Calculated properties

When In4Ga3Sb2As5 (#160) is calculated with PET-OMAD-S (machine-learned potential), the arithmetic mean of the Voigt and Reuss shear moduli is 26.13 GPa, the VRH Young's modulus is 67.26 GPa, the elastic stiffness c11 is 93.23 GPa, the elastic stiffness c12 is 34.40 GPa, the elastic stiffness c13 is 29.35 GPa and the elastic stiffness c33 is 100.8 GPa.
When ZnTlAlSeS2Te (#1) is calculated with PET-OMat-S (machine-learned potential), the arithmetic mean of the Voigt and Reuss shear moduli is 18.48 GPa, the VRH Young's modulus is 46.37 GPa, the highest Γ-point phonon frequency of the simulation cell is 405.7 cm-1, the formation energy referenced to the P1 phases of ZnTlAlSe3Te and ZnTlAlS3Te is -0.576 meV atom⁻¹, the ν_VRH is 0.254 and the polycrystalline longitudinal elastic wave velocity vl is 3.348 km s⁻¹.
When Pd5Au (#123) is calculated with EAM (force field), the arithmetic mean of the Voigt and Reuss shear moduli is 43.93 GPa, the VRH Young's modulus is 122.2 GPa, the elastic stiffness c11 is 258.8 GPa, the elastic stiffness c12 is 131.6 GPa, the elastic stiffness c13 is 170.6 GPa and the elastic stiffness c33 is 220.1 GPa.
We ran SevenNet-l3i5 (machine-learned potential) on LaYLuAlO6 (#146) and found that its arithmetic mean of the Voigt and Reuss shear moduli is 70.00 GPa, its VRH Young's modulus is 181.8 GPa, its highest Γ-point phonon frequency of the simulation cell is 667.5 cm-1, its formation energy referenced to the R-3 phases of Y2LuAlO6 and La2LuAlO6 is 1.996 meV atom⁻¹, its ν_VRH is 0.299 and its polycrystalline longitudinal elastic wave velocity vl is 5.948 km s⁻¹.
When TaPdRhAl (#139) is calculated with PET-OMAD-S (machine-learned potential), the arithmetic mean of the Voigt and Reuss shear moduli is 95.51 GPa, the VRH Young's modulus is 247.5 GPa, the highest Γ-point phonon frequency of the simulation cell is 352.0 cm-1, the formation energy referenced to the P4/mmm phases of TaRh2Al and TaPd2Al is 1.782 meV atom⁻¹, the ν_VRH is 0.296 and the polycrystalline longitudinal elastic wave velocity vl is 5.253 km s⁻¹.
We ran BEEF-vdW on BaCaPF (P4/nmm) and found that its arithmetic mean of the Voigt and Reuss shear moduli is 13.15 GPa, its VRH Young's modulus is 34.92 GPa, its elastic stiffness c11 is 71.85 GPa, its elastic stiffness c12 is 12.38 GPa and its elastic stiffness c13 is 24.30 GPa.
We ran Stillinger-Weber (force field) on Zn3S2Te (#44) and found that its arithmetic mean of the Voigt and Reuss shear moduli is 35.10 GPa, its VRH Young's modulus is 92.97 GPa, its ν_VRH is 0.324, its polycrystalline longitudinal elastic wave velocity vl is 5.356 km s⁻¹, its transverse elastic wave velocity in the polycrystal is 2.732 km s⁻¹ and its θD^el is 321.3 K.
When Ti3CuAl2 (#156) is calculated with PET-OMAD-S (machine-learned potential), the arithmetic mean of the Voigt and Reuss shear moduli is 30.87 GPa, the VRH Young's modulus is 83.48 GPa, the elastic stiffness c11 is 118.6 GPa, the elastic stiffness c12 is 70.59 GPa, the elastic stiffness c13 is 76.30 GPa and the elastic stiffness c33 is 183.9 GPa.
When Ti2TaRh (#123) is calculated with PET-OMat-S (machine-learned potential), the arithmetic mean of the Voigt and Reuss shear moduli is 38.71 GPa, the VRH Young's modulus is 107.6 GPa, the elastic stiffness c11 is 194.3 GPa, the elastic stiffness c12 is 183.0 GPa, the elastic stiffness c13 is 126.2 GPa and the elastic stiffness c33 is 209.2 GPa.
When ScIn2N3 (#164) is calculated with SevenNet-0 (machine-learned potential), the arithmetic mean of the Voigt and Reuss shear moduli is 71.91 GPa, the VRH Young's modulus is 187.7 GPa, the elastic stiffness c11 is 278.6 GPa, the elastic stiffness c12 is 120.4 GPa, the elastic stiffness c13 is 95.18 GPa and the elastic stiffness c33 is 269.1 GPa.
When Hf2Ta3NbC4 (#5) is calculated with PET-OMAD-S (machine-learned potential), the arithmetic mean of the Voigt and Reuss shear moduli is 142.5 GPa, the VRH Young's modulus is 349.9 GPa, the highest Γ-point phonon frequency of the simulation cell is 686.1 cm-1, the formation energy referenced to the Immm phases of HfNb2C2 and HfTa2C2 is -1.860 meV atom⁻¹, the ν_VRH is 0.228 and the polycrystalline longitudinal elastic wave velocity vl is 5.609 km s⁻¹.
We ran DFT (PBEsol) on LiSbS (#11) and found that its arithmetic mean of the Voigt and Reuss shear moduli is 21.22 GPa, its VRH Young's modulus is 51.93 GPa, its ν_VRH is 0.224, its polycrystalline longitudinal elastic wave velocity vl is 3.897 km s⁻¹, its transverse elastic wave velocity in the polycrystal is 2.325 km s⁻¹ and its θD^el is 270.7 K.
We ran PET-OMat-S (machine-learned potential) on Ca2V2O7 (#12) and found that its arithmetic mean of the Voigt and Reuss shear moduli is 28.19 GPa, its VRH Young's modulus is 74.77 GPa, its ν_VRH is 0.326, its polycrystalline longitudinal elastic wave velocity vl is 6.160 km s⁻¹, its transverse elastic wave velocity in the polycrystal is 3.129 km s⁻¹ and its θD^el is 419.5 K.
We ran MACE-MPA-0 (machine-learned potential) on Cu2PdZn3 (#123) (remark: doubtful: the cell is unstable against strain in DFT) and found that its arithmetic mean of the Voigt and Reuss shear moduli is 32.98 GPa, its VRH Young's modulus is 90.40 GPa, its elastic stiffness c11 is 125.1 GPa, its elastic stiffness c12 is 113.5 GPa, its elastic stiffness c13 is 108.9 GPa and its elastic stiffness c33 is 133.3 GPa.
When CsGeSb (P3m1) is calculated with WC, the arithmetic mean of the Voigt and Reuss shear moduli is 16.01 GPa, the VRH Young's modulus is 40.48 GPa, the elastic stiffness c11 is 55.52 GPa, the elastic stiffness c12 is 16.69 GPa, the elastic stiffness c13 is 18.19 GPa and the elastic stiffness c33 is 41.85 GPa.
We ran PET-MAD-S 1.6 (machine-learned potential) on HfLi2 (#191) and found that its arithmetic mean of the Voigt and Reuss shear moduli is 25.26 GPa, its VRH Young's modulus is 65.01 GPa, its elastic stiffness c11 is 74.11 GPa, its elastic stiffness c12 is 38.03 GPa, its elastic stiffness c13 is 28.83 GPa and its elastic stiffness c33 is 124.4 GPa.
When half-Heusler TiPdGe is calculated with SevenNet-0+D3(BJ) (machine-learned potential), the arithmetic mean of the Voigt and Reuss shear moduli is 10.24 GPa, the VRH Young's modulus is 29.99 GPa, the elastic stiffness c11 is 147.4 GPa, the elastic stiffness c12 is 137.8 GPa, the elastic stiffness c44 is 16.89 GPa and the ν_VRH is 0.465.
We ran PET-OMat-S (machine-learned potential) on EuTi2Ir2 (#139) and found that its arithmetic mean of the Voigt and Reuss shear moduli is 40.68 GPa, its VRH Young's modulus is 110.1 GPa, its elastic stiffness c11 is 176.1 GPa, its elastic stiffness c12 is 110.6 GPa, its elastic stiffness c13 is 94.88 GPa and its elastic stiffness c33 is 174.8 GPa.
When HfRuIr6 (P4/mmm) is calculated with MACE-MPA-0 (machine-learned potential), the arithmetic mean of the Voigt and Reuss shear moduli is 179.3 GPa, the VRH Young's modulus is 454.3 GPa, the elastic stiffness c11 is 573.2 GPa, the elastic stiffness c12 is 173.2 GPa, the elastic stiffness c13 is 228.6 GPa and the elastic stiffness c33 is 515.0 GPa.
When Ca4Al3GaO10 (#12) is calculated with SevenNet-l3i5 (machine-learned potential), the arithmetic mean of the Voigt and Reuss shear moduli is 61.74 GPa, the VRH Young's modulus is 158.6 GPa, the highest Γ-point phonon frequency of the simulation cell is 778.1 cm-1, the formation energy referenced to the Fmmm phases of Ca2Al2O5 and Ca2Ga2O5 is 6.683 meV atom⁻¹, the ν_VRH is 0.284 and the polycrystalline longitudinal elastic wave velocity vl is 7.537 km s⁻¹.
When Ti2CdN (#63) is calculated with PET-OMat-S (machine-learned potential), the arithmetic mean of the Voigt and Reuss shear moduli is 51.19 GPa, the VRH Young's modulus is 134.4 GPa, the ν_VRH is 0.313, the polycrystalline longitudinal elastic wave velocity vl is 5.415 km s⁻¹, the transverse elastic wave velocity in the polycrystal is 2.826 km s⁻¹ and the θD^el is 387.0 K.
When CaIn2P2 (#166) is calculated with PET-OMAD-S (machine-learned potential), the arithmetic mean of the Voigt and Reuss shear moduli is 33.70 GPa, the VRH Young's modulus is 84.23 GPa, the elastic stiffness c11 is 112.8 GPa, the elastic stiffness c12 is 28.83 GPa, the elastic stiffness c13 is 30.50 GPa and the elastic stiffness c33 is 100.5 GPa.
We ran PET-OMAD-S (machine-learned potential) on Al4NP3 (#160) and found that its arithmetic mean of the Voigt and Reuss shear moduli is 41.84 GPa, its VRH Young's modulus is 109.5 GPa, its elastic stiffness c11 is 146.1 GPa, its elastic stiffness c12 is 69.09 GPa, its elastic stiffness c13 is 57.22 GPa and its elastic stiffness c33 is 204.3 GPa.
When TiHf2Nb3C3 (#146) is calculated with MACE-MPA-0 (machine-learned potential) (remark: doubtful: the cell is unstable against strain in DFT), the arithmetic mean of the Voigt and Reuss shear moduli is 65.78 GPa, the VRH Young's modulus is 171.8 GPa, the elastic stiffness c11 is 303.6 GPa, the elastic stiffness c12 is 99.00 GPa, the elastic stiffness c13 is 65.31 GPa and the elastic stiffness c33 is 269.4 GPa.